Computed values

ordered Ca3Si0.5Ge0.5O (#44) was studied in r²SCAN+rVV10 (remark: doubtful: it includes the strain energy of another functional's geometry), where its ΔH_mix relative to Ca3GeO (Imma) and Ca3SiO (Imma) equals -0.013 meV per atom.